Computed values

When Pt8Ti in No. 139 (at the r2SCAN equilibrium geometry) is calculated with LAK, the mean Fermi velocity is 5.55 ×10⁵ m/s.

We ran RPBE on the Ti adatom on Al-terminated L10 TiAl(001) (without reconstruction, thermodynamically most stable termination) (remark: not checked against measurements; its lowest form is Ti on Al's site plus Al adatom; uses lower magnetic states in which it wasn't relaxed) and found that its effective formation energy (against the bulk, stoichiometric crystal at 300 °C) is 0.49 eV.